First-principles data

According to DD-PBE0 on HSE06 geometries, the point defect In_Sn in cassiterite (tin dioxide) (charge 0, spin 1/2, about Cs symmetry, nucleus: Sn with 6 O at 2.04 to 2.08 Å, 4.89 Å from the atom with the most spin, mean of 2 alike) (remark: the isotropic part lacks core polarization) has an isotropic ¹¹⁹Sn hyperfine coupling constant A_iso of 12.7 MHz and a ¹¹⁹Sn dipolar hyperfine coupling T (A∥ = a_iso + 2T) of -0.66 MHz.
According to DD-PBE0 on HSE06 geometries, the Li_i–Sn_Si pair in α-quartz silica [P3221] (charge 0, spin 1/2, about C1 symmetry, nucleus: Sn with 4 O at 1.96 to 2.11 Å, part of the defect and with the most spin) (remark: the isotropic part lacks core polarization) has an isotropic ¹¹⁹Sn hyperfine coupling constant A_iso of -15697 MHz and a ¹¹⁹Sn dipolar hyperfine coupling T (A∥ = a_iso + 2T) of -235 MHz.
According to PBEsol on HSE06 geometries, the Co_i–Sn_Si pair in diamond cubic silicon (charge +1, spin 1, about C2v symmetry, nucleus: Sn with 4 Si at 2.52 to 2.57 Å and 1 Co at 2.85 Å, part of the defect, 2.85 Å from the atom with the most spin) (remark: rough, as it's sensitive to the k-mesh; the isotropic part lacks core polarization) has an isotropic ¹¹⁹Sn hyperfine coupling constant A_iso of -21.1 MHz and a ¹¹⁹Sn dipolar hyperfine coupling T (A∥ = a_iso + 2T) of 3.53 MHz.